Compound; Space group; System; Functional; Remark; Result
free pair of neutral sulfur and silver atoms; -; lowest-lying state found, measured from the free-atom dissociation limit; scalar-relativistic CCSD(T); not checked against measurements; "energy relative to the separated atoms at R = 1.2 Å 41.76 eV; energy relative to the separated atoms at R = 1.3 Å 26.32 eV; energy relative to the separated atoms at R = 1.4 Å 16.31 eV; energy relative to the separated atoms at R = 1.5 Å 9.647 eV; energy relative to the separated atoms at R = 1.6 Å 5.218 eV; energy relative to the separated atoms at R = 1.8 Å 0.412 eV"
non-crystalline Ga-Zn oxide of metal composition Ga:Zn = 5:1; -; "Ga atom (with a share of the trapped electrons; neighbours O at 1.94, 1.96, 1.96 and 1.98 Å; nearest metal Ga at 2.58 Å; 1.76 Å from the defect) at an O vacancy (charge 0; the missing O was bonded to 2 Ga and 1 Zn; nearest metals Ga at 1.6 Å, Ga at 1.8 Å, Zn at 2.5 Å, Ga at 3.0 Å and Ga at 3.3 Å)"; r²SCAN; a learned potential made the glass; sphere-projected s population difference for the same atom (defective minus defect-free) 0.06
rutile O2Sn; -; substitutional Al on the Sn site complexed with a vacancy on the O sublattice, defect charge of +1; r²SCAN; such values missed their lab check; "O 1s binding-energy shift from the defect-free crystal in the initial-state approximation (average of 4 atoms 2.1 Å from the defect center) -0.01 eV; O 1s XPS binding energy shift from the pristine host (initial-state approximation, one atom 3.0 Å away from the defect center) -0.07 eV; O 1s XPS binding energy shift from the pristine host (initial-state approximation, one atom 3.4 Å away from the defect center) 0.51 eV; O 1s binding-energy shift from the defect-free crystal in the initial-state approximation (average of 2 atoms 3.5 Å from the defect center) 0.63 eV; O 1s binding-energy shift from the defect-free crystal in the initial-state approximation (average of 2 atoms 3.6 Å from the defect center) 0.60 eV; O 1s XPS binding energy shift from the pristine host (initial-state approximation, one atom 3.7 Å away from the defect center) 1.17 eV"
gaseous Ni(OMe)⁻; -; triplet, anion of: methoxonickel; ωB97M-V//ωB97X-D3(BJ); "the singlet is spin-contaminated, so the true gap is probably about twice this; a ground state's spin is unsure; an electronic state is unsure"; relative electronic energy of the singlet (triplet = 0) 0.24 eV
amorphous In-Ga oxide (In:Ga = 1:2); -; "O atom (bonded to 1 In and 2 Ga; 3.26 Å from the defect) at an O vacancy holding one H (charge +1; as H on metal; the missing O was bonded to 4 In; nearest metals In at 2.1 Å, In at 2.2 Å, In at 2.3 Å, Ga at 3.3 Å and In at 3.6 Å)"; HSE06 on r2SCAN geometries; "such values missed their lab check; a learned potential made the glass"; ¹⁷O quadrupolar coupling constant C_Q 5.33 MHz
ZrSiO4; I41/amd; interstitial H, charge -1; r²SCAN; -; mean QTAIM charge q(Zr) of 2 atoms 4.1 Å from the centre of the defect 2.74 e
single W atom adsorbed on Cu(111) at a biaxial strain of −1.5%; -; -; r2SCAN+rVV10; -; "adatom–Cu bond length (shortest) at the most stable site 2.46 Å; z_ad − z_top(clean) at the lowest-energy site 1.97 Å; Bader partial charge at the energetically preferred site 0.28 e; abs(m_s) of the adatom from Hirshfeld partitioning, lowest-energy adsorption site 3.77 μ_B"
the gas-phase dissociative electron attachment e⁻ + TaF3Cl → TaF2Cl + F⁻; -; -; PBE0-D3(BJ)//ωB97X-D3(BJ); not checked against measurements; thermochemical onset at 0 K 2.54 eV
hydroxylated monoclinic HfO2(-111) slab carrying 2.3 bridging and 2.3 terminal OH groups per square nanometer; -; band of the O-H stretch of hydrogen-bonded OH bonded to two Hf (3 modes per cell), lateral cell size 1.3 nm²; rev-vdW-DF2; not checked against measurements; surface-normal component of the infrared intensity per cell 110 km/mol
the reaction NH3* → NH2* + H* on Ru(0001) precovered with 5.9 NH per nm²; -; 1.02 nm² cell; harmonic transition-state theory on RPBE//rev-vdW-DF2; the layer rearranges into a lower form than its reference; log10 of the reverse rate coefficient in s⁻¹ per surface site at 300 °C, for unit coverages of the reacting species 2.4
gaseous IrS2; -; name: iridium disulfide; ωB97M-V//ωB97X-D3(BJ); "spin-contaminated; lacks the spin-orbit correction"; anion relaxation energy (E_relaxed − E_neutral geometry) -0.40 eV
one N atom replacing one O atom in amorphous In-Ga-Zn oxide (In:Ga:Zn atomic ratio 2:1:2); -; first coordination shell of the O site before defect formation: Zn 1.88 Å, Ga 2.07 Å, In 2.16 Å, In 2.34 Å; HSE06 (relaxed in HSE06); "a learned potential made the glass; not checked against measurements, and a related check on crystals missed; one site in one model"; effective correlation energy U_eff -0.15 eV
gaseous ScCl2(NCO); -; name: dichloro(isocyanato)scandium; binary-encounter-Bethe (BEB) theory on Hartree-Fock orbitals with an ωB97M-V threshold; "not checked against measurements; Hartree-Fock's electronic state may differ from DFT's"; "maximum of the total ionization cross section σ_ion(E) for electron collisions 12.9 Å²; position of the maximum in the electron ionisation cross-section 80 eV"
loss of neutral NH2 from MoCl5(NH2)⁻ to form MoCl5⁻ in the gas phase; -; -; ωB97M-V//ωB97X-D3(BJ); "not checked against measurements; far from the other functionals"; D(0 K) 1.49 eV
reaction Ir(CH2CHCH2)3(g) + 21 N2O(g) → Ir(s) + 9 CO2(g) + 9/2 H2(g) + 21 N2(g) + 3 H2O(g); -; -; CCSD(T) with measured sublimation enthalpies; -; reaction enthalpy at 298 K -65.22 eV
H2O on the (110) surface of molybdenum precovered with 8.0 oxygen atoms per nm²; -; simulation cell of 1.12 nm² in the surface plane; rev-vdW-DF2; -; "net Bader charge of the adsorbate 0.06 e; work function change upon adsorption, ΔΦ -0.44 eV; highest harmonic vibrational frequency of the adsorbate 3538 cm^-1"
one Ti atom on free-standing monolayer h-BN with a 21.8° tilt boundary of pentagons and heptagons, with N-N bonds; -; -; r2SCAN+rVV10; "not checked against measurements; a lower path may be missing; a trap on the path costs more to leave; from below, a trap on the path costs more to leave; the highest hop lies on one face, not in the crossing"; "through-sheet diffusion barrier from above, starting at the landing site 0.65 eV; bottom-to-top penetration barrier (E_b) from the as-landed adsorbed state 0.68 eV"
gas-phase dissociative electron attachment e⁻ + AlMe2I → AlMe2⁻ + I; -; -; B2GP-PLYP-D3(BJ)//ωB97X-D3(BJ); not checked against measurements; thermochemical onset at 0 K 2.96 eV
AlTi3; P6_3/mmc, #194; random distribution of Al on the Ti sublattice, Ti-site fraction 8%, overall site fraction 6.2/100, no phonons, direction-averaged; r2SCAN + Kubo-Greenwood on PBEsol geometries; "not checked against measurements; unreliable and perhaps mostly an artifact, as the method gives even the perfect crystal a sizable resistivity; the host has few or slow carriers, so it may be off severalfold"; "residual resistivity ρ_0 195 μΩ-cm; residual resistivity per unit defect concentration 31 μΩ cm per % of sites"
(101) face of alpha-cristobalite SiO2 with 2.4 O-bound trimethylsilyl groups and 2.4 OH groups per square nanometre; -; "O atom (in a molecule with no bond to the surface; bonded to H and C; donating an H bond to O) of intact adsorbed HCOOH, surface coverage 0.61 nm⁻²"; r2SCAN ΔSCF on r2SCAN+rVV10 geometries; "its lab check passed, but had no case like this; one of several forms of this termination; at best metastable, as a reacted form is lower"; "O 1s binding energy (referenced to the vacuum level of the adsorbate-free surface, calibrated to one measured line) 538.88 eV; oxygen 1s core-electron binding energy shift (ΔCEBE) from the same level in the substrate 1.61 eV; initial-state O 1s chemical shift referenced to the substrate signal 1.27 eV; screening component of the substrate-referenced oxygen 1s binding-energy shift 0.34 eV"
SiMe3Cl adsorbed on Si(111), with one H on each top Si atom; -; undissociated, 0.87 molecules/nm²; CCSD(T)-corrected RPA+rSE//r2SCAN+rVV10; not checked against measurements; ΔE_ads (negative means binding) -0.27 eV
amorphous In-Ga-Zn-O (In:Ga:Zn = 2:3:1); -; "O atom (neighbours Ga at 1.87 Å (which has 5 O), Ga at 1.87 Å (4 O), In at 2.14 Å (6 O); 2.33 Å from the defect) at interstitial H (charge -1; as H on metal; nearest metals In at 1.8 Å, Ga at 1.8 Å, Zn at 2.8 Å, Ga at 3.0 Å and In at 3.1 Å)"; HSE06 on r2SCAN geometries; "such values missed their lab check; a learned potential made the glass; usually not the lowest form at this charge"; "¹⁷O quadrupolar coupling constant C_Q 6.72 MHz; electric-field-gradient (EFG) asymmetry η 0.20"
amorphous In-Ga-Zn-O (In:Ga:Zn = 1:3:6); -; "O atom (neighbours Ga at 1.82 Å (which has 3 O), Ga at 1.85 Å (4 O), In at 2.28 Å (5 O); 3.26 Å from the defect) at an O vacancy (charge +1; the missing O was bonded to 1 Ga and 3 Zn; nearest metals Ga at 1.8 Å, Zn at 1.9 Å, Zn at 2.3 Å, Zn at 2.7 Å and Zn at 3.0 Å)"; r²SCAN; "a learned potential made the glass; this form is never the stable one in HSE06"; "atomic s spin population ρ_s in the PAW sphere 0.003 electrons; l = 1 projected spin population in the atom's PAW augmentation sphere 0.041 electrons"
zinc-blende GeSi; -; substitutional Mn on the Si site, ordered-alloy cell, N↑ − N↓ equivalent to 2 μB with defect charge +1 and 3 μB with defect charge 0; DD-r2SCAN; "may be a broken-symmetry spin state; the carrier changes its orbital on the way; from an extrapolated curve; such barriers missed their lab check, and real ones can be far lower"; classical hole trapping barrier from configuration-coordinate potential energy curves, defect charge 0 before capture 0.00 eV
Pt(acac)2 adsorbed on Si-terminated PtSi(011) (axes b < a < c); -; acac: acetylacetonate; rev-vdW-DF2; this method missed its lab check; "binding energy to the surface (negative if bound) -2.11 eV; formation energy ΔE_f with respect to solid platinum and gaseous CH4, H2O and H2 10.14 eV"
aqueous cleavage of the Sn-O bond of Sn(OH)3-OZn(OH)(H2O)2 (a cluster model of an oxide of In, Ga, Zn or Sn, such as IGZO or ITO) by H2O2 (keeping its O-O bond); -; 3 added explicit waters, c(etchant) = 1 mol/L, via initial addition of the new group to the metal; r2SCAN-D4/SMD//B3LYP-D4; "this method missed its lab check; includes the metal's uptake of water; the metal may hold too few waters; forms with a further bridge, which can be much lower, were left out"; "Gibbs free energy of association of the separated reactants into the reactant complex at 25 °C -100.9 kJ mol⁻¹; free energy of TS1 (Sn–O formation with H transfer) relative to the isolated reactants at 25 °C -69.8 kJ mol⁻¹; Gibbs free energy of the first intermediate (bond intact, new non-water ligand on the metal) relative to the separated reactants at 25 °C -117.0 kJ mol⁻¹; free energy of the second transition state (2 hydrogen transfers) with respect to the isolated reactants at 25 °C -64.3 kJ mol⁻¹; G(INT2) − G(separated reactants) at 25 °C (bond intact, new non-aqua ligand on the metal) -66.5 kJ mol⁻¹; free energy of the third transition state (Sn-O bond breaking) with respect to the isolated reactants at 25 °C -58.3 kJ mol⁻¹"
β-Si3N4(0001) with 6.0 NH2 and 6.0 NH per nm²; -; band of the rock of NH2 bonded to Si (5 modes per cell) at the reacting site before the step N-H* + Hf(NMe2)4 → N-Hf(NMe2)3* + HNMe2, 1.5 nm² cell; rev-vdW-DF2; not checked against measurements; surface-normal component of the infrared intensity per cell 3.2 km/mol
vapor-phase elimination of atomic H from GaH2Cl to give GaHCl; -; -; CCSD(T)//ωB97X-D3(BJ); not checked against measurements; ΔE_diss(0 K) 3.35 eV
P on Se's site in free-standing monolayer GaSe; -; -; rev-vdW-DF2; such values missed their lab check; "(+/0) donor level above the valence band 0.00 eV; (+/0) donor level below the conduction band 1.87 eV; vacuum-referenced (+1/0) charge transition level -6.02 eV; (0/-) acceptor level above the valence band 0.82 eV; (0/-) acceptor level below the conduction band 1.04 eV; vacuum-referenced (0/-1) charge transition level -5.20 eV"
homogeneous gas reaction in which MoO2Cl2 and Si2H6 swap ligands to yield MoH(O)2Cl and SiH3SiH2Cl; -; -; ωB97X-D3(BJ); -; "entropy change of the reaction at 298 K and 1 bar 24.2 J/(mol K); zero-point energy correction to the reaction enthalpy 0.1 kJ mol⁻¹"
melt-quenched amorphous InGaZnO4 (quench rate 270 K/ps); -; "O atom (bonded to 1 In, 1 Ga and 1 Zn; 3.18 Å from the defect) at an O vacancy (charge 0; the missing O was bonded to 3 In and 1 Ga; nearest metals In at 1.5 Å, In at 2.1 Å, In at 2.4 Å, Ga at 2.8 Å and In at 3.7 Å)"; HSE06 on r2SCAN geometries; "such values missed their lab check; a learned potential made the glass"; ¹⁷O quadrupolar coupling constant C_Q 4.46 MHz
HfZrO4; Cmmm; Sc on Hf's site; r2SCAN with HSE06 band edges + a polaron self-interaction correction; "such peaks were too low in GaN; this method missed its lab check on levels"; luminescence band maximum for radiative capture of an electron by the defect with charge 0 3.41 eV